First-principles data

formula; system; functional; remark; result
NH2/NH3-terminated AlN(0001), with NH2 on 3/4 and NH3 on 1/4 of the topmost Al atoms; reaction N-H* + HfI4 → N-HfI3* + HI, 1.00 nm² cell; HSE06-D3(BJ)//r²SCAN+rVV10; "not checked against measurements; the adsorbed by-product has given its proton to another atom; the polar slab has an unscreened field"; "reaction energy (from the separated reactants to the adsorbed products) -2.18 eV; desorption energy of the gaseous product 0.64 eV"
H atom transfer from adsorbed CH3CH(CH3)OH to the Al-terminated Al3Ti(110) surface, leaving CH3CH(CH3)O*; -; harmonic transition-state theory on RPBE//rev-vdW-DF2; -; "log10 of the forward rate constant in s⁻¹ (200 °C) 7.2; log10 of the forward rate constant in s⁻¹ (300 °C) 8.2; log10 of the forward rate constant in s⁻¹ (400 °C) 8.9; log10 of the backward rate constant in s⁻¹ (300 °C, per site at unit coverages) 2.6; log10 of the reaction probability per collision from the gas (300 °C) -6.8"